Calculated properties

Crystal & Case & Method & Remark & Log10 of the net rate per site in s⁻¹, ignoring competing reactions (150 °C) & Log10 of the net rate per site in s⁻¹, ignoring competing reactions (250 °C) & Log10 of the net rate per site in s⁻¹, ignoring competing reactions (350 °C) \\
\hline
a-SiO$_{2}$ slab with 4.1 surface OH per nm² & reaction Ru(C6H6)(chd) → Ru(C6H6)* + chd (Ru(C6H6)(chd) = (benzene)(1,3-cyclohexadiene)ruthenium) at a full inhibitor layer of acetic acid (bound by AcOH + OH* → C2H3O2* + H2O; 3.4 per nm²), 1.45 nm² cell, gas at 10 Pa & transition-state theory on rev-vdW-DF2//r²SCAN+rVV10 & not checked against measurements; from a constrained structure, not a true saddle; one patch of a glass that a learned potential made; the constraint may raise the top; the products lie above the transition state; the separated products may be too high; the slab has a lower form; with estimated vibrations & -29.9 & -24.5 & -20.7 \\